First-principles data

Y2BeSi (Amm2, no. 38) by r2SCAN → ΔH_f -0.53 eV/atom
Pb2HfO6 (P21/c, no. 14) by r2SCAN+rVV10 → cell volume per atom 12.7 A^3/atom
TiNi2Cu (I4/mmm, no. 139) by r2SCAN → shear modulus μ 87 GPa, modulus of elasticity in tension 228 GPa
NaSrCu2ScTiS6 (P21, no. 4), (10-1) slab, against: TiO2 by r2SCAN → semilocal ionisation potential IP = E_vac − E_V 4.41 eV, semilocal EA 3.97 eV
KPb12MoS14 (P1), (110) surface by r2SCAN+rVV10 → surface energy per unit area 0.46 J/m2
TlRhO2(OH)2 (Pm, no. 6) by r2SCAN+rVV10 → net magnetization 0.00 μB per atom
barium nitridoborate (P212121, no. 19) by r2SCAN → B_0 59 GPa
Sc2TeSe2 (Fddd, no. 70), start: r²SCAN by G0W0 from r2SCAN → minimum direct gap from r²SCAN-based G₀W₀ 1.23 eV, energy of the minimum direct gap above E_g in r²SCAN-based G₀W₀ 0.00 eV
CuPS (Pnma, no. 62) by r2SCAN → calculated minimum direct band gap 0.06 eV
thorium molybdate (P212121, no. 19), (001) slab by r2SCAN → VBM depth below vacuum 7.89 eV
PbLa3Sb4Se4S8 (P1, no. 1) by r2SCAN+rVV10 → shear modulus μ 19 GPa, modulus of elasticity in tension 50 GPa
YPd (Pnma, no. 62), (102) slab by r2SCAN → E_vac − E_F 3.22 eV